Computed values

Q: What does DFT-PBEsol give for Pt (space group Fm-3m) (in shear on (111) along [-1-12], other stresses relaxed) (remark: sensitive to the electronic smearing; past the first instability in r2SCAN)?
A: The shear stress (true) at 7% applied shear strain is 4.18 GPa, the shear stress (true) at 10.5% applied shear strain is 5.31 GPa, the shear stress (true) at 14% applied shear strain is 5.99 GPa, the shear stress (true) at 15.8% applied shear strain is 6.19 GPa, the shear stress (true) at 17.5% applied shear strain is 6.25 GPa and the shear stress (true) at 19.2% applied shear strain is 6.15 GPa.

Task: estimate the RPBE on r²SCAN geometries result for W-site Pt at the energy barrier top for 1/2[1-11] shear on (110) in tungsten (space group Im-3m) (remark: not checked against measurements; the reference site may not be converged).
Answer: ΔE_seg (site adjacent to the fault plane, nearest position, negative = segregation favored) -1.192 eV

Q: What does DFT-r2SCAN give for an additional Cu atom in porous low-k organosilicate (SiCOH) containing two CH3 groups for every three Si (charge +1, Fermi level at mid-gap, mean over cells' lowest sites) (remark: not checked against measurements; the glass is a bond-switching model)?
A: The insertion energy relative to bulk Cu is 2.32 eV and the dissolution energy with respect to a free Cu atom is -1.58 eV.

Q: What does r²SCAN + T-matrix and Boltzmann transport give for an arsenic-on-boron substitution (AsB) in zinc-blende boron phosphide (charge +1, 1 unpaired electron, no free-carrier scattering, 1e20 defects/cm³, 300 K, relaxation-time approximation) (remark: this method missed its lab check on dopants that give free carriers; leaves out scattering by the defect's spin or reorientation)?
A: The phonon frequency f_50 at 50% of the accumulated κ_ph is 4.6 THz and the cutoff phonon mean free path for 50% accumulation of κ_lat is 150 nm.

Task: estimate the RPBE on rev-vdW-DF2 geometries result for one Bi atom on suspended single-layer 1H-TaS2 containing one Ta vacancy (remark: the same calculation in r2SCAN+rVV10 missed its lab check).
Answer: E_ads at the most favorable site, referenced to the isolated atom, positive for binding 3.41 eV, energy of the transition state for crossing the sheet, with the free atom as zero -2.15 eV, most favorable site energy, adatom on the perfect sheet as reference -1.97 eV and energy at the through-sheet saddle point with respect to an adatom on the defect-free sheet -0.71 eV

Task: estimate the DFT-r2SCAN result for an In atom (neighbours O at 2.10, 2.16, 2.16, 2.16, 2.27 and 2.28 Å; nearest metal Ga at 3.26 Å; 5.2 Å from the defect) at an O vacancy (charge +1; the missing O was bonded to 1 In and 2 Ga; nearest metals Ga at 1.7 Å, In at 2.0 Å, Ga at 2.4 Å, Zn at 2.7 Å and Ga at 3.6 Å) in amorphous In-Ga-Zn oxide (In:Ga:Zn = 1:2:1) (remark: a learned potential made the glass; this form is never the stable one in HSE06).
Answer: atomic s spin population ρ_s in the PAW sphere 0.002 electrons, α minus β p-electron population in the atom's PAW sphere 0.002 electrons and d component of the site-projected spin magnetisation (PAW sphere) 0.001 electrons

Q: What does r²SCAN+rVV10 give for CF2 on hydroxyl-covered monoclinic HfO2 (-111) with μ1-OH, bridging OH and H2O densities of 2.3, 2.3 and 2.3 nm⁻², respectively (coverage 0.76 per nm², intact) (remark: not checked against measurements; at best metastable, as a reacted form is lower in r2SCAN+rVV10; a bond of the surface opens)?
A: The E_ads (negative for stable adsorption) is -1.62 eV.

Task: estimate the DFT-PBEsol result for interstitial C atom at the (211) twin interface of WSi2 (C11b) (one solute atom per 0.85 nm²) (remark: not checked against measurements).
Answer: ground-state-site segregation energy from an interstitial site in bulk WSi2 (negative if energetically favourable) -2.52 eV

Task: estimate the scalar-relativistic PBE0 result for a pair of neutral He and Be atoms in vacuum (lowest electronic state found, classical scattering by the repulsive part of the potential, by centre-of-mass energy) (remark: not checked against measurements).
Answer: transport cross-section σ_tr at E = 100 eV 0.544 Å², transport cross-section σ_tr at E = 300 eV 0.187 Å² and transport cross-section σ_tr at E = 1000 eV 0.0422 Å²

Task: estimate the DFT-r2SCAN result for a complex of an arsenic-on-silicon substitution and a sulfur-on-oxygen substitution (AsSi–SO) in quartz (silica) (space group P3221) (charge -1, atom: As with 3 O at 1.82 to 1.99 Å and 1 S at 2.28 Å, part of the defect).
Answer: net Bader charge on As in the ground state 1.62 e

Task: estimate the harmonic transition-state theory on RPBE//rev-vdW-DF2 result for the reaction SiH3SiH2* → SiH3* + SiH2* on Ru(10-15) (remark: a lower path, on which other bonds change too, may exist).
Answer: log₁₀(k_−1/s⁻¹), reverse step, per site with θ = 1 for each reacting adsorbate, T = 300 °C 4.3

Task: estimate the LAK on r²SCAN geometries result for a Zn atom (bonded to 4 O; 3.71 Å from the defect) at an O vacancy holding one H (charge +1; as H on metal; the missing O was bonded to 1 In, 1 Ga and 2 Zn; nearest metals Ga at 1.7 Å, In at 2.2 Å, Zn at 2.9 Å, Zn at 3.0 Å and Zn at 3.0 Å) in amorphous In-Ga-Zn-O (In:Ga:Zn = 3:1:2) (remark: such values missed their lab check; a learned potential made the glass; includes a lasting rearrangement of the glass).
Answer: QCC C_Q for Zn-67 -23.4 MHz

Task: estimate the DFT-r2SCAN result for gallium oxide (space group C2/m) (β-gallia-type structure, axes b < c < a, β = 104°, in hydrostatic tension).
Answer: bond distance r_Ga–O (bond with the largest elongation, mean linear strain 0%) 2.016 Å, bond distance r_Ga–O (bond with the largest elongation, mean linear strain 0.8%) 2.032 Å, bond distance r_Ga–O (bond with the largest elongation, mean linear strain 2%) 2.057 Å and bond distance r_Ga–O (bond with the largest elongation, mean linear strain 3%) 2.087 Å

Q: What does ωB97M-V//ωB97X-D3(BJ) give for the gas-phase dissociation Ta(NEtMe)⁻ → Ta + NEtMe⁻ (remark: not checked against measurements; an atom's spin-orbit lowering may be too small)?
A: The ΔE_diss(0 K) is 2.97 eV.

Task: estimate the rev-vdW-DF2 result for the reaction Rh(hfac)(CO)2* → Rh(CF3C(O)CC(CF3)O)(CO)2* + H* on Rh(211) (hfac: hexafluoroacetylacetonate) (remark: this method puts whole depositions too far uphill).
Answer: Δ_rE for separately adsorbed species -0.15 eV

Q: What does PW6B95-D3(BJ)//ωB97X-D3(BJ) give for the SiH3N(CH3)2···HCl precursor complex on the gas-phase protolysis pathway to SiH3Cl + HN(CH3)2 (singlet) (remark: not checked against measurements)?
A: The relative enthalpy ΔH at 298 K (isolated reactants taken as zero) is -27.5 kJ/mol.

Task: estimate the DFT-r2SCAN result for a Zn atom (bonded to 4 O; to 5 O without the defect; 3.99 Å from the defect) at interstitial H (charge -1; as H on metal; nearest metals Zn at 1.9 Å, In at 2.0 Å, In at 2.2 Å, Zn at 3.2 Å and Ga at 3.3 Å) in amorphous In-Ga-Zn oxide (In:Ga:Zn = 5:1:6) (remark: such values missed their lab check; a learned potential made the glass; usually not the lowest form at this charge).
Answer: QCC C_Q for Zn-67 -22.7 MHz and asymmetry η_Q of the quadrupole coupling tensor 0.50

Task: estimate the ωB97M-V//ωB97X-D3(BJ) result for the dissociative attachment process e + InH2(NiPr2) → H + InH(NiPr2)⁻ in the gas phase (remark: not checked against measurements).
Answer: thermochemical threshold E_th(0 K) 1.39 eV

Task: estimate the PBEsol + Landauer transport result for the Σ15 (5-12)[11-2] symmetric tilt grain boundary in fcc Ir (remark: the same calculation in r2SCAN missed its lab check).
Answer: resistance-area product 0.496 fΩ m², mean electron reflectance 50.5 % and Landauer conductance per unit area 1.018 ×10¹⁵ S/m²

Q: What does RPBE//rev-vdW-DF2 give for Ru(C2H5)Cl3 adsorbed on Al-terminated RuAl(100) (remark: the same calculation in rev-vdW-DF2 missed its lab check)?
A: The formation energy referenced to solid Ru and gas-phase CH4, HCl and H2 is -1.33 eV.

Task: estimate the r²SCAN+rVV10 result for Al0.75Sc0.25N (wurtzite), Ga content 8.33% of cation sites ((0001) film at -1% biaxial strain, one quasi-random Al32Sc12Ga4N48 cell).
Answer: effective coordination number around N 3.8 and mean bond length at N sites 1.926 Å

Q: What does r²SCAN with semicore states give for the 18 In atoms in In-Zn-O in the amorphous phase (In:Zn at. ratio 1:3) (defect-free, quenched sample 1) (remark: such values missed their lab check, which had only other elements; a learned potential made the glass)?
A: The mean absolute ¹¹⁵In quadrupolar coupling constant C_Q over all sites is 220 MHz, the mean absolute ¹¹⁵In quadrupolar coupling constant C_Q over the 8 sites coordinated by 5 O atoms is 240 MHz and the mean absolute ¹¹⁵In quadrupolar coupling constant C_Q over the 9 sites coordinated by 6 O atoms is 210 MHz.

Q: What does DFT-r2SCAN give for S diffusion in the Σ9 symmetric tilt grain boundary of fcc Cu with (221) boundary plane and [1-10] tilt axis (remark: this method missed its lab check)?
A: The excess energy of S on a substitutional site over the most favorable S configuration there is 0.00 eV, the energy of the S_Cu–V_Cu pair relative to the most stable S state there is 0.36 eV and the ΔE_int for S (interstitial or interstitialcy, relative to the most stable S state there) is 0.33 eV.

Task: estimate the r²SCAN+rVV10//rev-vdW-DF2 result for an adlayer of dmap on Ni/Si-terminated NiSi(010) (axes b < a < c) (1.16 nm² cell, dmap: 1-dimethylamino-2-propoxide) (remark: not checked against measurements).
Answer: adlayer energy of formation normalised per adsorbate, 0.9 adsorbates per nm², reference gases CH4, H2O, NH3 and H2 2.52 eV, adlayer energy of formation normalised per adsorbate, 1.7 adsorbates per nm², reference gases CH4, H2O, NH3 and H2 2.69 eV, adlayer energy of formation normalised per adsorbate, 2.6 adsorbates per nm², reference gases CH4, H2O, NH3 and H2 2.99 eV, adlayer energy of formation normalised per adsorbate, 3.5 adsorbates per nm², reference gases CH4, H2O, NH3 and H2 3.28 eV and adlayer energy of formation normalised per adsorbate, 4.3 adsorbates per nm², reference gases CH4, H2O, NH3 and H2 3.76 eV

Q: What does HISS give for vanadium (V, which isn't a vacancy) on Ga's site in InGaZnO4 (space group P2/m) (with its cations ordered, net spin 0 μB at charge +2 and 1 μB at charge +1) (remark: such values missed their lab check)?
A: The PL FWHM (0 K, electron capture, initial charge +2) is 0.59 eV.

Task: estimate the r²SCAN+rVV10 result for an m-Hf0.5Zr0.5O2 (-111) slab in vacuum (P21/c, 8 cation layers) (Hf and Zr in alternate planes, bare) (remark: not checked against measurements).
Answer: layer-averaged cation Bader charge (cation layer 7, numbered from the side with the higher vacuum level) 2.67 e and layer-averaged cation Bader charge (cation layer 8, numbered from the side with the higher vacuum level) 2.63 e

Task: estimate the r²SCAN+rVV10 result for polar orthorhombic (Pca21) ZrO2 with Gd on 18.8% of the cation sites and compensating vacancies on 4.69% of the O sites (stress-free, one quasi-random Zr26Gd6O61 cell, single domain, axis 1 the long one and 3 along the polarization as counted from fluorite) (remark: not checked against measurements; the polar phase is strongly distorted; a more distorted form of the stress-free polar phase is lower; linear only in small strains; functionals disagree widely).
Answer: stress-form piezoelectric constant (e33) -0.40 C/m²

Task: estimate the rev-vdW-DF2//r²SCAN+rVV10 result for the reaction [C4H9O3P]H* + MoCl5 → [C4H9O3P]MoCl4* + HCl at a full inhibitor layer of butylphosphonic acid (bound by BuPO3H2 + OH* → PC4H10O3* + H2O; 3.4 per nm²), less one molecule per cell, on amorphous TiO2 surface with an OH density of 4.1 nm⁻² (1.46 nm² cell) (remark: not checked against measurements; from a constrained structure, not a true saddle; one patch of a glass that a learned potential made; the products lie above the transition state; the reference layer relaxed to a lower form).
Answer: ΔE_TS (vs. separated reactants) -0.56 eV

Q: What does r²SCAN+rVV10 on r²SCAN geometries give for the recoil ejection of SiH from the surface of H/Si(100) at a coverage of 5.1 nm⁻² (substrate initially bare with p(2×2) buckled dimers) (kick along the outward normal to the group SiH as a whole, which has 3 Si-Si bonds to the surface and whose Si lies 1.39 Å below the highest atom, 1.18 nm² cell at 0 K) (remark: the same calculation in r2SCAN missed its lab check on differences between elements' cohesive energies)?
A: The single-point removal energy of neutral SiH with no geometry optimization is 7.13 eV.

Task: estimate the ωB97X-D3(BJ) result for gaseous Sn(nBu)Cl3⁻ (doublet, anion of: butyltrichlorotin).
Answer: minimum Cl atomic spin population (Hirshfeld) 0.07 and maximum Hirshfeld spin population on a single Cl atom 0.17

Q: What does optB88-vdW//rev-vdW-DF2 give for Mo(HF)(NH)F_ads → Mo(NH)F_ads + HF_ads on Mo2N(001) (β phase, Mo/N surface termination) (remark: the same calculation in rev-vdW-DF2 missed its lab check)?
A: The energy barrier for the surface reaction from the adsorbed initial state is 0.22 eV.

Q: What does DFT-r2SCAN give for interfacial Ag in the Mo(110)/Ti-TiN(111) coincidence interface (Ti-terminated TiN) (one solute atom per 0.98 nm², matched at 14:13 surface cells, rotated by 0.8°, TiN strained by 0.2% and -2.7%) (remark: this method missed its lab check; an idealized interface, with no sites tried inside the TiN)?
A: The free-surface minus interface segregation energy per solute atom (Rice-Wang, negative = embrittling), with the solute on the TiN fracture surface is -1.43 eV and the solute effect on work of separation, ΔW_sep per unit area, solute on the TiN cleavage surface is -0.23 J/m2.